crystal & method & remark & result \\
\hline
Zr(0001) on Ca5P3O12F(0001) & r2SCAN+rVV10 & - & minimum distance across the interface d_min 2.19 Å; interface dipole (ID) 1.78 eV \\
HfAl3/6H-SiC(000-1) & r2SCAN with HSE06 band edges & this method failed its lab check & n-type SBH 2.19 eV; p-type SBH 0.72 eV \\
amorphous HfSiO4 with a crystalline MoAlN2 metal gate, with 2 interfacial O atoms per nm² & r2SCAN & a learned potential made the glass; this method failed its lab check & effective work function (EWF) 4.454 eV \\
P6/mmm YCu5(10-10) on Cmce KO(111) & r2SCAN+rVV10 & - & minimum distance across the interface d_min 2.03 Å; interface dipole (ID) 2.90 eV \\
TiGa3(112) on top of Gd2Ti2O7(100) & r2SCAN+rVV10 with HSE06 band edges & this method failed a lab check: a barrier's change between two metals on one substrate; 4f levels left out & n-type SBH 1.39 eV; p-type SBH 3.10 eV \\
TiC/SiGe(110) & r2SCAN & - & areal energy density of the interface 0.58 J/m^2 \\
Pd2Ge/AlGaN2(000-1) & r2SCAN & - & areal energy density of the interface 2.19 J/m^2 \\
Fm-3m ZrO2(111) on monolayer SnS2 & r2SCAN+rVV10 & it rests on a soft mode; this method missed its lab check & film's out-of-plane static permittivity 37.4 \\